Computed values

- post-reactive complex for WOF₄ + SiH(CH₃)₃ → WH(O)F₃ + SiF(CH₃)₃ (ligand exchange, gas phase), spin multiplicity 1: ωB97X-D3(BJ) W–F distance (bond broken in the reaction) 2.40 Å, Mayer bond order (MBO) of the W–F bond cleaved during the reaction 0.15, Si–H distance (bond broken in the reaction) 3.76 Å, Mayer bond order (MBO) of the Si–H bond cleaved during the reaction 0.00, r_W–H (bond formed during the reaction) 1.72 Å, W-H MBO (bond formed on reaction) 0.94